DFT results

formula	case	functional	remark	result
interstitial C at the coincidence interface of tetragonal MoSi2(110) with N-terminated wurtzite AlN(000-1)	most stable site, one solute atom per 0.71 nm², matched at 4:9 surface cells, rotated by 0.1°, AlN strained by -2.8% and -3.1%	r2SCAN	an idealized interface, with no sites tried inside the AlN	shortest C–Si interatomic distance involving the solute 2.01 angstrom; shortest C–Mo interatomic distance involving the solute 2.57 angstrom; C solute charge from Bader analysis -2.37 e; volume of the Voronoi polyhedron around the C solute 12.0 Å³
interstitial C at the coincidence interface of Si-terminated CoSi2(111) with N-terminated wurtzite AlN(000-1)	most favorable segregation site, 1 solute per 1.10 nm², supercell with 9:13 surface cells, rotation angle 13.9°, in-plane strains in AlN of 0.7% and 0.7%	r2SCAN	an idealized interface, with no sites tried inside the AlN	shortest C–Si interatomic distance involving the solute 1.83 angstrom; shortest C–Co interatomic distance involving the solute 1.99 angstrom; C solute charge from Bader analysis -2.38 e; volume of the Voronoi polyhedron around the C solute 9.9 Å³